First-principles data

HfZrTiNi4As4 in Pm was studied in SevenNet-0 (machine-learned potential), where its bulk elastic modulus equals 125 GPa.
Neutral Pt_Si in ordered TiPtGe0.6Si0.4 in #44 (calculated in a cell of 30 atoms) was studied in optB88-vdW (remark: doubtful: the moment doesn't fit the electron count, so bands are partly filled on this k-mesh), where its theoretical largest Eg near the Fermi energy equals 0.517 eV and its theoretical E_LUMO − E_HOMO equals 0.000 eV.
Within DFT-PBEsol, Sb_Nb in Sr2AlNbO6 (strontium aluminum niobate) in #225 (1-in-4 replacement) is found to have a substitution energy of 5.08 eV.
Au_Pd (site 2 of 5) in CaPd12Sn3 in #123 (doped with 8.33% gold) was studied in DFT (r2SCAN), where its D(E) averaged from about 0.4 eV below to about 0.4 eV above EF equals 0.325 states/eV per atom.
Cd substituting for Zn in Cu2ZnSnO4 in C2/m (1 in 4) was studied in WC (remark: doubtful: it includes the strain energy of another functional's geometry), where its substitution energy equals 0.92 eV.
Within DFT-PBEsol, LaNi4In6 in #121 is found to have a heat of formation of -0.33 eV/atom.
Within DFT (r2SCAN), Ag_Mg in ordered Mg0.5Hg0.5Te in #156 (1-in-9 replacement) is found to have a lattice parameter a of 4.601 Å, a lattice constant c of 7.523 Å, an avg. dopant–NN distance (4 neighbors) of 2.779 Å and a volume change per atom of -0.476 %.
Within BLYP, Sc substituting for Cu in stannite Cu2ZnGeS4 in I-42m (1 in 8) (remark: doubtful: it includes the strain energy of another functional's geometry) is found to have a substitution energy of -2.55 eV.
Within rev-vdW-DF2, a (100) slab of Rh5Ge2Si in #55 (d_slab = 13.4 Å) is found to have a D(E) averaged from about 0.2 eV below to about 0.2 eV above EF of 0.667 states/eV per atom.
Neutral Ag_S in NaAg3HfS4 in #215 (calculated in a cell of 36 atoms) was studied in DFT (r2SCAN), where its total spin magnetic moment of the cell equals 1 Bohr magnetons and its maximum site-projected spin moment equals 0.152 Bohr magnetons.
A slab model of the (001) surface of YbPdZn (around 8 angstroms thick, outermost ytterbium swapped out for yttrium) was studied in hybrid DFT (HSE06), where its work function equals 3.03 eV.
Within DFT (r2SCAN), Bi_Hf (site 2 of 2) in Ba4Hf3S10 in #139 (1-in-6 replacement) (remark: doubtful: the moment doesn't fit the electron count, so bands are partly filled on this k-mesh) is found to have a theoretical largest Eg near the Fermi energy of 0.954 eV and a theoretical E_LUMO − E_HOMO of 0.000 eV.
The (11-20) surface of CsMnVCl6 in P312 (6.3 Å film) was studied in MACE-MPA-0 (machine-learned potential), where its specific surface energy equals 0.13 J/m².
Within PBEsol+SOC, GdScSi in #139 is found to have a D(E) averaged from about 0.2 eV below to about 0.2 eV above EF of 0.872 states/eV per atom, a maximum site-projected spin moment of 6.946 Bohr magnetons and a maximum magnitude of the site-projected orbital moment of 0.029 Bohr magnetons.
A (010) slab of VCr in #65 (d_slab = 6.2 Å) was studied in DFT (LDA), where its work function equals 4.76 eV.
Within MS-B86bl, a (0001) slab of IrPt3Sb8 in #148 (d_slab = 11.2 Å) is found to have a work function of 4.42 eV.
Within DFT (r2SCAN), neutral Vac_V in Ti2VMo5 in #139 (calculated in a cell of 32 atoms) is found to have an average nearest-neighbor outward relaxation at the defect site of -0.080 Å and a maximum atomic displacement in the host lattice of 0.080 Å.
Within SCAN+rVV10, a neutral H interstitial in InCrO3 in R-3 (40-atom cell) is found to have a total spin magnetic moment of the cell of 24.93 Bohr magnetons and a maximum site-projected spin moment of 3.517 Bohr magnetons.
Within SevenNet-0 (machine-learned potential), neutral Sc_Ag in Sc4Pd2AuAg in #166 (pure-element reservoirs, 32-atom supercell) is found to have a formation energy of 0.59 eV.
Neutral V_Te (next to 3 Sb) in BiSb2Te3 in #164 (pure-element reservoirs, 48-atom supercell) was studied in MACE-MPA-0 (machine-learned potential) (remark: doubtful: it includes the strain energy of another functional's geometry), where its formation energy equals 1.21 eV.
Within r2SCAN+D3(BJ), a 2D sheet of NbTi2Mo2S10 in #8 (2-layer stack) is found to have a work function of 6.21 eV.
A (100) film of Zr3Ga3Al (about 10 Å thick (on the ordered crystal's own axes)) was studied in DFT (LDA), where its work function equals 4.00 eV.
A (100) slab of CaAg2Zn2 in #139 (d_slab = 4.2 Å) was studied in r2SCAN+D3(BJ) (remark: doubtful: it includes the strain energy of another functional's geometry), where its specific surface energy equals 1.08 J/m².
Within rVV10, a sheet of NiS2 in P21/c (2 layers) is found to have an energy of cleavage of 0.53 J/m².